Calculated properties

| Crystal | Space group | Case | Functional | Remark | Result |
|---|---|---|---|---|---|
| InAl2Sb3 | Imm2 | +0.75% shear strain between [010] and [100] | PBEsol | - | CBM effective mass 0.05 m0 |
| Co6NiTa2V2 | P3m1 | - | MACE-MPA-0 (machine-learned potential) | without LO-TO splitting | top zone-centre optical mode 269 cm⁻¹ |